Simulation summary

compound, system, method, remark, result
amorphous SiO2 of low density, "one CH4 molecule, at one cell's bottleneck, in a ring of 10 Si and 10 O atoms, centred 2.07 Å from the nearest atom of the undisturbed glass, closest contact H to O 2.31 Å", PBE0-D3(BJ) on r2SCAN+rVV10 geometries, not checked against measurements; the glass is a bond-switching model, "activation energy for permeation, from the gas phase to the top of the easiest path through the glass 0.87 eV; E_TS − E_min for diffusion (TS: highest point of the easiest path through the glass, min: lowest-energy site) 1.17 eV"
amorphous hydrogenated carbon (a-C:H) containing 36 at.% hydrogen (C96H54 model), "one CO2 molecule, at the bottleneck of a single glass model, 21-ring of C atoms, centered 1.52 Å from the nearest atom of the undeformed glass, closest gas–glass pair O–H at 1.83 Å", r2SCAN+rVV10, "not checked against measurements; the glass is a bond-switching model; for the intact gas, which may also react with the glass", "activation energy for permeation, from the gas phase to the top of the easiest path through the glass 1.97 eV; E_TS − E_min for diffusion (TS: highest point of the easiest path through the glass, min: lowest-energy site) 1.90 eV; ΔE_ZPE for the barrier to permeation 0.04 eV"
"BPSG (Si28B6P4O75 model, Si:B:P = 14:3:2)", one CH4 molecule, r2SCAN on r2SCAN+rVV10 geometries, "not checked against measurements; the glass is a bond-switching model; in some cells counted from a lower form of the glass, or the gas only turns or shifts at the saddle", "median E_a for permeation (highest transition state on the easiest route through the glass vs. the free gas, n = 5 cells) 1.55 eV; median migration energy E_m of 5 model cells (deepest site to the peak of the lowest-barrier path across the glass) 1.50 eV"
fluorosilicate glass (SiOF) with 7% F (modelled as Si36F8O68), "one HF molecule, at one cell's bottleneck, in a ring of 6 Si and 6 O atoms, centred 2.26 Å from the nearest atom of the undisturbed glass, closest contact H to O 1.56 Å", rev-vdW-DF2 on r2SCAN+rVV10 geometries, not checked against measurements; the glass is a bond-switching model, "activation energy for permeation, from the gas phase to the top of the easiest path through the glass 0.19 eV; E_TS − E_min for diffusion (TS: highest point of the easiest path through the glass, min: lowest-energy site) 0.63 eV"
Si2N2O in the amorphous state, "one Ne atom, at the bottleneck of one simulation cell, within a ring of 7 Si, 6 N and 1 O, centered 1.86 Å from the nearest atom of the unperturbed glass, shortest contact Ne···O 2.14 Å", r2SCAN on r2SCAN+rVV10 geometries, not checked against measurements; a learned potential made the glass, "activation energy for permeation, from the gas phase to the top of the easiest path through the glass 1.88 eV; E_TS − E_min for diffusion (TS: highest point of the easiest path through the glass, min: lowest-energy site) 1.68 eV"
amorphous sp²-bonded BN, "one Xe atom, at one cell's bottleneck, in a ring of 8 B and 8 N atoms, centred 2.3 Å from the nearest atom of the undisturbed glass, closest contact Xe to B 2.69 Å", PBE0-D3(BJ) on r2SCAN+rVV10 geometries, not checked against measurements; the glass is a bond-switching model, "activation energy for permeation, from the gas phase to the top of the easiest path through the glass 4.10 eV; E_TS − E_min for diffusion (TS: highest point of the easiest path through the glass, min: lowest-energy site) 3.41 eV"
OSG (SiCOH) with two methyl groups per three Si atoms (modeled as Si27C18O45H54), "one Ne atom, at the bottleneck found in one amorphous cell, encircled by 13 Si and 13 O atoms, centered 1.42 Å from the closest unperturbed network atom, Ne and H making the closest contact at 2.31 Å", PBE0-D3(BJ) on r2SCAN+rVV10 geometries, not checked against measurements; the glass is a bond-switching model, "activation energy for permeation, from the gas phase to the top of the easiest path through the glass 0.21 eV; E_TS − E_min for diffusion (TS: highest point of the easiest path through the glass, min: lowest-energy site) 0.31 eV"
amorphous Si4O5N2, "one H2 molecule, at one cell's bottleneck, in a ring of 6 Si, 1 N and 5 O atoms, centred 2.11 Å from the nearest atom of the undisturbed glass, closest contact H to O 2.17 Å", r2SCAN on r2SCAN+rVV10 geometries, not checked against measurements; a learned potential made the glass, "activation energy for permeation, from the gas phase to the top of the easiest path through the glass 0.68 eV; E_TS − E_min for diffusion (TS: highest point of the easiest path through the glass, min: lowest-energy site) 0.73 eV"
bridged organosilica glass (SiCOH) with 25% CH2 and 75% O bridges (simulated as Si32C16O48H32), "one H2 molecule, closest guest–host pair H···O at 2.25 Å, in one cell's bottleneck, bounded by a ring of 7 Si plus 7 O and centred 2.48 Å from the nearest atom of the glass without the guest", rev-vdW-DF2 on r2SCAN+rVV10 geometries, not checked against measurements; the glass is a bond-switching model, "activation energy for permeation, from the gas phase to the top of the easiest path through the glass 0.16 eV; E_TS − E_min for diffusion (TS: highest point of the easiest path through the glass, min: lowest-energy site) 0.29 eV"
SiO2 glass with six Si atoms per OH group (represented by Si36O75H6), "one Ne atom, closest guest–host pair Ne···O at 2.52 Å, in one cell's bottleneck, bounded by a ring of 7 Si plus 7 O and centred 2.15 Å from the nearest atom of the glass without the guest", r2SCAN on r2SCAN+rVV10 geometries, not checked against measurements; the glass is a bond-switching model, "activation energy for permeation, from the gas phase to the top of the easiest path through the glass 0.31 eV; E_TS − E_min for diffusion (TS: highest point of the easiest path through the glass, min: lowest-energy site) 0.37 eV"
organosilicate glass (SiCOH) with CH3/Si = 1/3 (Si30C10O55H30 model), one Kr atom, PBE0-D3(BJ) on r2SCAN+rVV10 geometries, not checked against measurements; the glass is a bond-switching model, "median E_a for permeation (highest transition state on the easiest route through the glass vs. the free gas, n = 5 cells) 0.71 eV; median migration energy E_m of 5 model cells (deepest site to the peak of the lowest-barrier path across the glass) 1.03 eV"
phosphosilicate glass (PSG) with P:Si = 1:8 (Si32P4O74 model), "one Cl2 molecule, at the bottleneck of one simulation cell, centered 2.1 Å from the nearest atom of the unperturbed glass, shortest guest–host contact Cl···O 2.73 Å", r2SCAN+rVV10, "not checked against measurements; the glass is a bond-switching model; what the saddle joins is unconfirmed; the top is approximate, as no saddle converged", "activation energy for permeation, from the gas phase to the top of the easiest path through the glass 1.11 eV; E_TS − E_min for diffusion (TS: highest point of the easiest path through the glass, min: lowest-energy site) 1.61 eV; ΔE_ZPE for the barrier to permeation 0.04 eV"